According to PBE, CuCo2Ni (space group Pmm2, No. 25) (+1.12% shear strain between [100] and [001]) (remark: doubtful) has a shearing stress of 0.788 GPa. According to PBE, In4SbBi3 (space group Pmma, No. 51) (+4.5% shear strain between [100] and [001]) has a shearing stress of 0.809 GPa. According to EAM (force field), Ni2Cu3Al5 (space group P4/mmm, No. 123) (+1.5% shear strain between [001] and [100]) has a shearing stress of 0.800 GPa.